Calculated properties

C at an interstitial site near the interface between (1$\bar{1}$00)-oriented 4H-SiC and its SiO$_{2}$ overlayer, a-SiO$_{2}$, distance to interface 1 = 5.7 Å, q = +2: bonds to 1 O + 1 Si, q = -2: bonds to 1 O + 2 Si by HSE06 (remark: one site in one model) → total spin magnetization in charge state +2 0.00 μB, length of the shortest bond formed by the C atom, with O, charge state +2 1.107 angstrom, q$_{IAO}$(C), charge state +2 0.37 e
O-vacancy complex with 2 N in place of 2 neighboring O, near the interface between amorphous Al$_{2}$O$_{3}$ and the amorphous InGaZn$_{4}$O$_{7}$ beneath it, 0.1 angstroms inside the Al$_{2}$O$_{3}$ (amorphous) from interface 1 by HSE06 (remark: one site in one model; the defect moves or rebonds away from this site) → total spin magnetization in charge state +1 1 μB, largest Hirshfeld-projected spin on any one atom, an N atom, charge state +1 0.69 μB
O-vacancy complex with 2 N in place of 2 neighboring O, near the interface between amorphous HfO$_{2}$ and the amorphous InGaZn$_{4}$O$_{7}$ beneath it, 0.2 angstroms inside the HfO$_{2}$ (amorphous) from interface 1 by HSE06 (remark: one site in one model; the defect moves or rebonds away from this site) → total spin magnetization in charge state 0 0.00 μB
Si dangling bond (backed by three O) with added F near the interface of SiO2 on Si0.75Ge0.25(110) strained to Si, 4.3 angstroms inside the SiO$_{2}$ (amorphous) from interface 2 by HSE06 (remark: one site in one model) → total spin magnetization in charge state 0 0.00 μB, length of the shortest bond formed by the F atom, with Si, charge state 0 1.569 angstrom, q$_{IAO}$(F), charge state 0 -0.54 e